Simulation summary

cubic Mg₂Ge (110) surface, 13.5 Å thick layer by r2SCAN => ionization potential 3.98 eV
CuLi₃Cl₄ (112̄0) surface [#160], 3.8 Å thick layer by r2SCAN+D3(BJ) => ionization potential 6.07 eV
GeBi₂Se₄ [#166], 2D sheet, thickness 1 layer by HSE06 => ionization potential 6.07 eV
Zn₂MgS₃ (010) surface [#44], 17.4 Å thick layer by HSE06 => ionization potential 7.13 eV
ZrLa₂CaO₆ (112̄0) surface [#148], 11.9 Å thick layer by LDA => ionization potential 5.64 eV
SrHSBr (112̄0) surface [#186], 11.7 Å thick layer by HSE12s => ionization potential 6.58 eV
CdLi₂SiS₄ (100) surface [#82], 5.6 Å thick layer by HISS => ionization potential 6.55 eV
ZnHg₃S₄, (010)-oriented film, film thickness ~8 Å, plane indexed on the ordered lattice, Se replacing the outermost S atoms by HSEsol => ionization potential 6.04 eV
GeSb₂Se₄ [#160], 2D sheet, thickness 1 layer by r2SCAN+rVV10 (remark: doubtful) => ionization potential 5.75 eV
K₄RbF₅ (100) surface [#12], 11.0 Å thick layer by HISS => ionization potential 7.47 eV
SnGeSiO₆ (112̄0) surface [#149], 9.6 Å thick layer by r2SCAN+rVV10 => ionization potential 8.14 eV
CuYSTe (010) surface [#14], 11.0 Å thick layer by r2SCAN => ionization potential 5.29 eV
HgTeSe₂ [#12], 2D sheet, 3 layers thick by r2SCAN+D3(BJ) => ionization potential 5.16 eV
InSbSnS (112̄0) surface [#160], 7.1 Å thick layer by HLE16 => ionization potential 5.59 eV
PdGdSb (101̄0) surface [#186], 7.9 Å thick layer by HSE06 => ionization potential 4.49 eV
Cd₂STe (100) surface [#31], 8.7 Å thick layer by BLYP+D3 => ionization potential 5.29 eV
CaBi2O4 [Fdd2], (010) surface, 8.9 Å film by HSE06 => ionization potential 5.49 eV
Pb₅SSe₃Te (100) surface [#107], 8.7 Å thick layer by r2SCAN => ionization potential 4.70 eV
Al₂Te₅ [#12], 2D sheet, 2 layers thick by vdW-DF3-opt1 => ionization potential 4.95 eV
Cs2NaScH6 [Fm-3m], (110) surface, 6.3 Å film by LDA+SOC => ionization potential 4.72 eV
CsVSe2 [C2/c], (001) surface, 8.0 Å film by r2SCAN+rVV10 => ionization potential 4.21 eV
LuCoO3 perovskite [Pnma], (100) surface, 10.8 Å film by HSE06 => ionization potential 6.87 eV
MgTeMoO₆, Ta substitutional on Mo (Ta_{Mo}) in a sheet, site fraction 1/4 by BEEF-vdW => ionization potential 7.93 eV
Zn₂MgSSe₂ (112̄0) surface [#156], 8.0 Å thick layer by optPBE-vdW => ionization potential 6.09 eV
HgSnCs₂Br₆ (112̄0) surface [#148], 12.0 Å thick layer by LDA => ionization potential 5.94 eV
rosiaite-type MnSb₂O₆ (112̄0) surface, 10.4 Å thick layer by HSE06 => ionization potential 7.28 eV
LiPoO₂Br (001) surface [#11], 7.2 Å thick layer by PBEsol => ionization potential 5.84 eV
CdCaBaAs₂ (110) surface [#36], 8.6 Å thick layer by HISS => ionization potential 3.48 eV
ThSrBr₆, I substitutional on Br (I_{Br}) (next to 2 Th) in a sheet, site fraction 1/24 by HISS => ionization potential 7.54 eV
Na₂K₃RbAs₂ (112̄0) surface [#156], 5.3 Å thick layer by r2SCAN+rVV10 => ionization potential 2.27 eV
Ga₅InTe₃Se₃ [#8], 2D sheet, thickness 1 layer by MS-PBEl (remark: doubtful) => ionization potential 5.20 eV
Ba2MgAsSb, (100) film, about 10 Å thick (on the ordered crystal's own axes), with Sr for the outermost Ba by HSE12s => ionization potential 3.91 eV